clean W(110) surface, reaction Hf(NMe2)4 → C8H23HfN4* + H* (by C-H scission; Hf(NMe2)4 = tetrakis(dimethylamido)hafnium) at a full inhibitor layer of acetone (bound by acetone → C3H5O* + ½ H2; 4.7 per nm²), 1.48 nm² supercell by optB88-vdW//r2SCAN+rVV10 (remark: not checked against measurements; an unconfirmed saddle) -> saddle-point energy relative to the isolated reactants 1.03 eV, ΔE‡ (from the adsorbed state) 1.98 eV, change in transition-state energy due to the inhibitor (inhibited − uninhibited, most favorable site on each) 3.95 eV
non-crystalline Si₃N₄ with 4.3 surface NH₂ and 4.3 surface NH per square nanometer, reaction Mo(CO)6 → Mo(CO)5* + CO at a full inhibitor layer of octylphosphonic acid (bound by OctPO3H2 + NH2* → PC8H18O3* + NH3; 4.3 per nm²), less one molecule per cell,, supercell area 1.16 nm², p_gas = 10 Pa by transition-state theory on optB88-vdW//r2SCAN+rVV10 (remark: not checked against measurements; a structure isn't fully relaxed; from a constrained structure, not a true saddle; its edge-sharing tetrahedra may be unusually reactive; one patch of a glass that a learned potential made; the final products' energy is unknown; the reference layer relaxed to a lower form; the slab has a lower form; with estimated vibrations) -> log10 of the net rate per site in s⁻¹ at 150 °C, ignoring competing reactions -65.2, log10 of the net rate per site in s⁻¹ at 250 °C, ignoring competing reactions -52.8, log10 of the net rate per site in s⁻¹ at 350 °C, ignoring competing reactions -44.3
amorphous MoO₃ surface bearing 4.1 OH groups per square nanometer, a model of the native oxide on Mo metal, reaction C4H12NOSi* + H2O → C4H13NOSi + OH* at a full inhibitor layer of bis(dimethylamino)dimethylsilane (bound by SiMe2(NMe2)2 + H* → SiC4H12N* + C2H7N; 2.0 per nm²), 1.46 nm² supercell by optB88-vdW//r2SCAN+rVV10 (remark: r2SCAN+rVV10 missed its lab check on layers' densities and losses; one patch of a glass that a learned potential made) -> ΔE_rxn (separated reactants → separated products) 1.00 eV
bare Cu(111), HfCl4 adsorbed on a full inhibitor layer of isopropanol (bound by iPrOH → C3H7O* + ½ H2; 3.4 per nm²), less one molecule per cell,, 1.48 nm² cell, gas at 10 Pa by transition-state theory on r2SCAN+rVV10 (remark: not checked against measurements; with estimated vibrations) -> log10 of the equilibrium site occupancy (fraction of sites) by the intact molecule at 250 °C, neglecting reactions -2.9
amorphous Al2O3 with 7.2 OH per nm², MoCl5 adsorbed on a full inhibitor layer of octylphosphonic acid (bound by OctPO3H2 → OctPO3H2*; 4.5 per nm²), less one molecule per cell,, 1.11 nm² cell by r2SCAN+rVV10 (remark: not checked against measurements; one patch of a glass that a learned potential made; the reference layer relaxed to a lower form; the slab has a lower form) -> molecular E_ads, negative for exothermic adsorption -1.06 eV
bare TiN(100) surface, H2 adsorbed on a full inhibitor layer of butyltrihydroxysilane (bound by Si(nBu)(OH)3 → SiC4H11O3* + ½ H2; 5.6 per nm²), 1.78 nm² supercell by r2SCAN+rVV10 -> dipole moment change per cell upon adsorption (positive end outward = positive) 0.00 e Å, work function change ΔΦ on adsorption -0.01 eV, vibrational zero-point term in the adsorption energy 0.03 eV, adsorption entropy ΔS_ads at 250 °C and 1 bar, harmonic approximation -48 J/(mol K)
amorphous HfO₂ with an OH density of 6.7 nm⁻², functionalized through Mo(cht)(CO)₃ → Mo(cht)(CO)₂* + CO, cht = cycloheptatriene, reaction Mo(cht)(CO)2* + H2 → MoH(cht)(CO)2* + H* (with that H on an atom that held the fragment, with further changes of bonds), supercell area 1.19 nm², p_gas = 10 Pa by transition-state theory on rev-vdW-DF2//r2SCAN+rVV10 (remark: not checked against measurements; one patch of a glass that a learned potential made; other bonds change too; the precursor's own reaction is doubtful; the product can fall back, so it assumes a further step that takes 1 s; the reference surface relaxed to a lower form; the saddle may be that of another motion; the surface rearranged as it relaxed; with estimated vibrations) -> log10 of the net rate per site in s⁻¹ at 150 °C, ignoring competing reactions -16.3, log10 of the net rate per site in s⁻¹ at 250 °C, ignoring competing reactions -15.2, log10 of the net rate per site in s⁻¹ at 350 °C, ignoring competing reactions -14.5, log10 of the net rate per site in s⁻¹ at 450 °C, ignoring competing reactions -14.0
clean Mo(110) surface, reaction [C12H28NSi]* + MoCl5 → Cl* + [C12H28NSi]MoCl4* at a full inhibitor layer of (dimethylamino)dimethyl(octyl)silane (bound by SiMe2(nOct)(NMe2) → SiC12H28N* + ½ H2; 2.6 per nm²), supercell area 1.54 nm², p_gas = 10 Pa by transition-state theory on r2SCAN+rVV10 (remark: not checked against measurements; each molecule is taken to wait as the bound ion; from a constrained structure, not a true saddle; the adsorbed precursor is ionized, so this holds only at about one per cell; the product can fall back, so it assumes a further step that takes 1 s; the top may be a constrained point on the way into the layer; with estimated vibrations) -> log10 of the net rate per site in s⁻¹ at 250 °C, ignoring competing reactions -4.6, log10 of the net rate per site in s⁻¹ at 400 °C, ignoring competing reactions -3.8, log10 of the net rate per site in s⁻¹ at 550 °C, ignoring competing reactions -3.4
amorphous SiO₂ surface with an OH density of 4.1 nm⁻², reaction O-[C10H23Si]* + Hf(NMe2)4 → O-Hf(NMe2)3* + [C10H23Si]NMe2 (Hf(NMe2)4 = tetrakis(dimethylamido)hafnium) at a full inhibitor layer of (dimethylamino)dimethyl(octyl)silane (bound by SiMe2(nOct)(NMe2) + H* → SiC10H23* + C2H7N; 2.8 per nm²), less one molecule per cell,, 1.45 nm² supercell by optB88-vdW//r2SCAN+rVV10 (remark: not checked against measurements; one patch of a glass that a learned potential made; other bonds change too; the reference layer relaxed to a lower form; the slab has a lower form) -> reaction energy to the adsorbed products, relative to the separated reactants -0.50 eV
clean Ru(0001) surface, reaction HfCp2Me2 → Hf(C5H5)Me2* + C5H5* (HfCp2Me2 = bis(cyclopentadienyl)dimethylhafnium) at a full inhibitor layer of 3-hexyne (bound by hexyne → C6H9* + ½ H2; 3.2 per nm²), 1.57 nm² supercell by r2SCAN+rVV10 (remark: not checked against measurements; from a constrained structure, not a true saddle) -> saddle-point energy relative to the isolated reactants 3.46 eV, ΔE‡ (from the adsorbed state) 4.14 eV
hydrogen-passivated Si₀.₅Ge₀.₅(100)-(2×1) surface with a single H on every dimer atom, reaction Ge-H* + MoOCl4 → Ge-MoOCl3* + HCl, supercell area 1.22 nm², p_gas = 10 Pa by transition-state theory on HSE06-D3(BJ)//r2SCAN+rVV10 (remark: not checked against measurements; its electronic state is in doubt; one random arrangement of the alloy; with estimated vibrations) -> Arrhenius activation energy of the gaseous product's desorption step, 250 °C 0.15 eV, log10[k_des(product) (s⁻¹)] at 250 °C 12.5
bare cubic TaN(100), distorted, reaction HfCpCl3 → C5H4Cl3Hf* + H* (by C-H scission, on the surface's metal atoms; HfCpCl3 = trichloro(cyclopentadienyl)hafnium), 1.54 nm² supercell by rev-vdW-DF2//r2SCAN+rVV10 (remark: r2SCAN+rVV10 missed its lab check on barriers; a structure isn't fully relaxed; its electronic state is in doubt; the ideal slab's distortion is peculiar to this cell) -> saddle-point energy relative to the isolated reactants -2.01 eV
Si(100)-(2×1), with one NH2 and one H on each dimer, and every NH2 on the same side of the row, MoO2Cl2 adsorbed, 1.18 nm² cell, gas at 10 Pa by transition-state theory on r2SCAN+rVV10 (remark: not checked against measurements) -> log10 of the equilibrium site occupancy (fraction of sites) by the intact molecule at 250 °C, neglecting reactions -4.1
bare C54 TiSi₂(001) surface, reaction C2H5O* → C2H5* + O* at a full inhibitor layer of ethanol (bound by EtOH → C2H5O* + H*; 5.1 per nm²), 1.57 nm² supercell by transition-state theory on rev-vdW-DF2//r2SCAN+rVV10 (remark: r2SCAN+rVV10 missed its lab check on layers' densities and losses; a lower path may exist; other bonds change too; the loss may only thin the layer; the product can fall back, so it assumes a further step that takes 1 s; the products may lie far above their lowest places; the slab has a lower form; with estimated vibrations) -> log10 of the net rate per site in s⁻¹ at 150 °C, ignoring competing reactions -5.3, log10 of the net rate per site in s⁻¹ at 250 °C, ignoring competing reactions -1.8, log10 of the net rate per site in s⁻¹ at 350 °C, ignoring competing reactions -0.9, log10 of the net rate per site in s⁻¹ at 450 °C, ignoring competing reactions -0.8
(0001) face of 4H-SiC with a single OH on every outermost silicon, reaction O-H* + Mo(PhEt)2 → O-Mo(PhEt)(PhEt·H)* (Mo(PhEt)2 = bis(ethylbenzene)molybdenum), supercell area 0.98 nm², p_gas = 10 Pa by transition-state theory on HSE06-D3(BJ)//r2SCAN+rVV10 (remark: r2SCAN+rVV10 missed its lab check on sticking probabilities; a lower path may exist; an electron probably moves on adsorption; crowded by its periodic images; on the hexagonally stacked one of this polytype's two terraces; with estimated vibrations) -> log10 of the forward rate constant from the adsorbed state (s⁻¹) at 250 °C -11.7
native-oxide model for ruthenium consisting of a disordered RuO₂ layer on Ru(0001) with 3.8 OH per square nanometre, reaction AlMe2(OiPr) → C5H12AlO* + H* (by C-H scission; AlMe2(OiPr) = isopropoxodimethylaluminium), 1.57 nm² supercell by RPBE//r2SCAN+rVV10 (remark: r2SCAN+rVV10 missed its lab check on barriers; a lower, reacted state exists; its electronic state is in doubt; one patch of a glass that a learned potential made; other bonds change too; the adsorbed molecule has a nearly broken bond; the reference surface relaxed to a lower form) -> ΔE‡ (from the adsorbed state) 2.41 eV
Cu2O(100) with 5.6 bridging OH per nm² (a model of copper's native oxide), reaction Ru(cymene)(chd) → C16H21Ru* + H* (by C-H scission, and then H2O leaves to the gas, taking the surface's OH with it; Ru(cymene)(chd) = (1,3-cyclohexadiene)(p-cymene)ruthenium), 1.43 nm² cell by rev-vdW-DF2//r2SCAN+rVV10 (remark: not checked against measurements; the gaseous product is hardly bound there) -> reaction energy to the adsorbed products, relative to the separated reactants 0.37 eV
wz-CoO(0001) with 5.7 bridging OH nm⁻², as a model of the native oxide on cobalt, reaction Ru(tmm)(CO)3 → Ru(tmm)(CO)2* + CO (Ru(tmm)(CO)3 = tricarbonyl(trimethylenemethane)ruthenium) at a full inhibitor layer of 3-hexyne (bound by hexyne + H* → C6H11*; 2.8 per nm²), less one molecule per cell,, supercell area 1.40 nm², p_gas = 10 Pa by transition-state theory on r2SCAN+rVV10 (remark: not checked against measurements; an unconfirmed saddle; with estimated vibrations) -> log10 of the net rate per site in s⁻¹ at 150 °C, ignoring competing reactions -13.4, log10 of the net rate per site in s⁻¹ at 250 °C, ignoring competing reactions -11.0, log10 of the net rate per site in s⁻¹ at 350 °C, ignoring competing reactions -9.3
amorphous Si3N4 with 4.3 NH2 and 4.3 NH per nm² versus amorphous SiO2 with 4.1 OH per nm², initial uptake of (cyclopentadienyl)tris(dimethylamido)hafnium with no inhibitor, precursor at 10 Pa by transition-state theory on r2SCAN+rVV10 (no better than guessing on published processes) (remark: this method missed its lab check on sticking probabilities; first steps on ideal surfaces, not a film's selectivity; one patch of a glass that a learned potential made; the slab has a lower form; this approach missed its lab check on selectivity; uptake on Si3N4 may be too low) -> log10 of the Si₃N₄/SiO₂ uptake rate ratio at 150 °C -2.6, log10 of the Si₃N₄/SiO₂ uptake rate ratio at 250 °C -3.7, log10 of the Si₃N₄/SiO₂ uptake rate ratio at 350 °C -4.4
amorphous WO₃ surface bearing 4.1 OH groups per square nanometer, a model of the native oxide on W metal, reaction C2H5O* + H2O → EtOH + OH* at a full inhibitor layer of ethanol (bound by EtOH + OH* → C2H5O* + H2O; 3.4 per nm²), 1.46 nm² supercell by HSE06-D3(BJ)//r2SCAN+rVV10 (remark: r2SCAN+rVV10 missed its lab check on layers' densities and losses; one patch of a glass that a learned potential made) -> reaction energy to the adsorbed products, relative to the separated reactants 0.57 eV, ΔE_rxn (separated reactants → separated products) 0.35 eV, ΔE_rxn (separated reactants → separated products, surface annealed) 0.26 eV, gaseous product desorption energy -0.23 eV